Calculated properties

- V at an Ta site in a-Ta4N, mean over sites: RPBE on r2SCAN geometries (remark: not checked against measurements; a learned potential made the glass; sites were chosen for an easy hop of the host's atom) Eb(solute–V_Ta), neighbouring pair, positive for attraction -0.23 eV, ΔE‡ for the hop into a neighboring Ta vacancy 0.84 eV, activation energy offset from tantalum self-diffusion by vacancy hopping (migration energy difference minus vacancy binding energy) 0.32 eV